Calculations on Gd3Pd20P6 in Fm-3m with PBE+U yield a magnetic moment of 0.74 Bohr magnetons per atom.
Calculations on KSbTe2 in R3m, no. 160 (lattice fixed to that of RbSbTe2) with PET-OMat-S (machine-learned potential) yield a B0 of 20 GPa.
Calculations on TiNbCo2Cu in P4_2/mnm, no. 136 with optPBE-vdW (remark: doubtful: it includes the strain energy of another functional's geometry) yield a heat of formation of -0.16 eV atom⁻¹.
Calculations on Nb2WReSe8 in Pmm2 with N12 yield a magnetic moment of 0.00 Bohr magnetons per atom.
Calculations on Sr2CuMn3P4 in P-4m2, no. 115 with SOGGA11 yield a magnetic moment of 1.13 Bohr magnetons per atom.
With MS2, we obtain for rocksalt mercuric oxide in Fm-3m, no. 225 (at 4 gigapascals) a density of electronic states g(E) within roughly 0.2 eV on either side of the Fermi level of 0.377 states/eV per atom and a ⟨vF⟩ of 3.256 10⁵ m/s.
Calculations on Pd6CoAl2 in Fmmm, no. 69 with HSE06 (remark: not the ground state) yield a magnetic moment of 0.31 Bohr magnetons per atom.
Calculations on TaRh2 in I4_1/amd, no. 141 with r2SCAN yield a density of electronic states g(E) within roughly 0.4 eV on either side of the Fermi level of 0.537 states/eV per atom and a relative total energy (Pnma phase taken as zero) of -13.42 meV atom⁻¹.
With PBEsol, we obtain for MgCu3 in Pmmn a volume of 12.9 Å³ per atom.
Calculations on Ge8H26Al2N4 in P-1, no. 2 with rVV10 yield a minimum optical phonon frequency ω_min at the Γ point (imaginary modes negative) of 19.54 cm-1.
Calculations on WTiSi3C5 in P3m1, no. 156 with PET-OMat-S (machine-learned potential) yield a B0 of 188 GPa.
With HSE06, we obtain for TaCo in Pnma, no. 62 a volume of 14.0 Å³ per atom.
With r2SCAN+D3(BJ), we obtain for C7H5NS5 in P-1 (-1.5% uniaxial strain along [100]) a unit-cell parameter a of 3.942 Å, a b of 10.28 Å, a lattice constant c of 12.14 Å, a density ρ of 1.786 g/cc, a mean nearest-neighbor separation of 1.340 Å and a distance from sulfur to the closest atom in its first coordination shell of 1.352 Å.
With r2SCAN, we obtain for ordered Y2S0.5Te2.5 in C2/m, no. 12 a heat of formation of -1.71 eV atom⁻¹.
With HSE06, we obtain for NaTiSe4 in P2_1/c, no. 14 a unit-cell parameter a of 13.05 Å, a b of 7.393 Å, a lattice constant c of 13.09 Å, a density ρ of 4.240 g/cc, a mean nearest-neighbor separation of 2.479 Å and a conventional unit cell angle β of 106.5 °.
With r2SCAN+rVV10, we obtain for SnTiSSe3 in Pm, no. 6 a density of electronic states g(E) within roughly 0.2 eV on either side of the Fermi level of 0.213 states/eV per atom.
With r2SCAN, we obtain for B1 yttrium monoselenide (+1.6% axial strain in the [001] direction) a density of electronic states g(E) within roughly 0.2 eV on either side of the Fermi level of 0.497 states/eV per atom, a ⟨vF⟩ of 8.376 10⁵ m/s, a strain energy of 3.463 meV atom⁻¹ and a uniaxial tensile stress (negative in compression) of 2.856 GPa.
With HSE06, we obtain for CsRbNiC2 in P-6m2, no. 187 (remark: doubtful) a hole effective mass mh* harmonically averaged over directions of 0.582 m_e.
With SCAN, we obtain for In3GaAl3P7 in R3m, no. 160 a hole effective mass mh* harmonically averaged over directions of 0.311 m_e.
Calculations on W3VSe8 in P-6m2, no. 187 with rev-vdW-DF2 yield a heat of formation of -0.59 eV atom⁻¹.
With PET-MAD-S 1.6 (machine-learned potential), we obtain for Y3Ag2Al7 in R-3m a minimum optical phonon frequency ω_min at the Γ point (imaginary modes negative) of 84.42 cm-1.
With PBEsol, we obtain for Mg4In2AsPN8 in Pm, no. 6 (remark: doubtful) a hole effective mass mh* harmonically averaged over directions of 1.614 m_e.
Calculations on Sn4PbCdSe6 in C2/m with MS-B86bl yield a 50th-percentile optical transition energy of 2.007 eV.
With PBEsol, we obtain for ScMnPt2 in P4/mmm, no. 123 (under biaxial strain of -3.6% in the (001) plane) a strain energy of 34.20 meV atom⁻¹ and a mean in-plane stress σ∥ (positive = tensile) of -9.949 GPa.